With HSE06 hybrid DFT, we obtain for C on Al's site next to Zn on Al's site in α-Al2O3 (R-3c) (in its lowest form at each charge) (remark: the supercell may bias an open shell's anisotropy; not checked against measurements) a lowest principal value of the elastic dipole (positive if it expands the crystal) (charge +1, Fermi level at the valence band top) of 4.3 eV, a middle principal value of the elastic dipole (positive if it expands the crystal) (charge +1, Fermi level at the valence band top) of 6.7 eV and a highest principal value of the elastic dipole (positive if it expands the crystal) (charge +1, Fermi level at the valence band top) of 24.3 eV.

With HSE06 hybrid DFT, we obtain for a Sr–C defect pair (Sr_Hf–C_O) in monoclinic HfO2 (P21/c) (charge-state-specific ground-state geometry) (remark: the supercell may bias an open shell's anisotropy; not checked against measurements) a lowest principal value of the elastic dipole (positive if it expands the crystal) (charge -1, Fermi level at the valence band top) of 12.1 eV, a middle principal value of the elastic dipole (positive if it expands the crystal) (charge -1, Fermi level at the valence band top) of 23.5 eV and a highest principal value of the elastic dipole (positive if it expands the crystal) (charge -1, Fermi level at the valence band top) of 31.9 eV.